First-principles data

* Ba3SrFe2O9 [P-3m1, no. 164]: r2SCAN+U (remark: has imaginary modes) softest phonon mode frequency (negative if unstable) -163 1/cm, upper limit of the phonon spectrum 687 1/cm